Formula & Symmetry & Case & Functional & Remark & Result \\
\hline
Al1 In1 N2 & P$\bar{4}$m2 & - & DFT-PBEsol & doubtful & mean electronic dielectric constant ε$_{∞}$ 6.400; isotropically averaged refractive index n(λ → ∞) 2.530 \\
Co6 Ta1 W1 & P$\bar{6}$m2 & +1.5% equibiaxial strain in (0001) & MACE-MPA-0 (machine-learned potential) & - & total energy per atom referenced to zero strain 7.685 meV/atom; average in-plane stress (σ$_{xx}$ + σ$_{yy}$)/2 (tensile > 0) 6.732 GPa \\
Hf1 O4 Zr1 & P2$_{1}$ & -1.2% equibiaxial strain in (001) & PET-OMAD-S (machine-learned potential) & - & average volume per atom 10.9 Å3/atom \\
Cd1 Mg10 Tl1 & C2 & - & PET-MAD-S 1.6 (machine-learned potential) & - & K$_{0}$ 40 GPa \\
WSTe & R3m & -0.5% biaxial strain in the (0001) plane & PBE+D3(BJ) & - & lattice parameter a 3.310 Å; length of lattice vector c 19.37 Å; mass density 9.312 g/cm3; mean nearest-neighbour (NN) spacing 2.520 Å; shortest S–neighbor distance in the first coordination shell 2.422 Å; d$_{max}$ from S to its first coordination shell 2.422 Å \\
C1 Mo1 N4 Ti4 & Imm2 & - & DFT-PBE & - & formation energy -1.26 eV atom⁻¹ \\
Cl2 N2 Sn1 Zr1 & - & two-dimensional crystal, isotropic in-plane strain of -2% & HSE06@PBE & - & ionization potential 7.70 eV \\
tetragonal PbTiO3 & P4mm & +1.6% biaxial strain in the (001) plane, other dimensions held & DFT-PBE & doubtful: it relaxed to a cell whose proportions differ from the given one's by over 8% & total energy per atom referenced to zero strain 5.490 meV/atom; average in-plane stress (σ$_{xx}$ + σ$_{yy}$)/2 (tensile > 0) 3.745 GPa \\
Al1 As2 Ga1 & P3m1 & +2% equibiaxial strain in (0001) & GW (G₀W₀@PBE) & - & computed direct band gap 1.117 eV \\
MoCoCu2 & Amm2 & - & SevenNet-0 (machine-learned potential) & without LO-TO splitting & highest optical phonon frequency at Γ 285 1/cm \\
In1 O7 Si2 Y1 & C2 & ε_[001] = -1%, uniaxial & HSE06@PBE & - & computed direct band gap 5.230 eV \\
Al2 Ni1 Ru1 & P4/mmm & -1% equibiaxial strain in (110) & DFT-PBEsol & - & average volume per atom 12.3 Å3/atom \\